DFT results

* Au3Na2KAsP (R3m, no. 160): PET-OMAD-S+D3(BJ) (machine-learned potential) shear modulus (Hill average) 17.39 GPa, Young's modulus (Hill average) 45.84 GPa, highest zone-centre vibration of the computed cell 351.3 cm⁻¹, energy of mixing from KNa2Au3As2 and KNa2Au3P2 in the R-3m structure 0.940 meV/atom, Poisson's ratio (Hill average) 0.318, longitudinal speed of sound in a polycrystal 2.940 km/s
* Ir3Ti4 (P6_3/m, no. 176), neutral carbon interstitial defect (C_i), 28-atom cell, Ti-rich: r2SCAN+SOC defect formation energy -1.30 eV
* Au5Sn (R32), Li substituting for Au (next to 10 Au and 2 Sn), 1 in 20: HSE06 density of states within about 0.4 eV of the Fermi level 0.239 states/eV per atom
* InMg2SrGe (I4mm, no. 107), substitutional gold impurity at the magnesium site (Au_Mg), 1 in 10: r²SCAN substitution energy -0.29 eV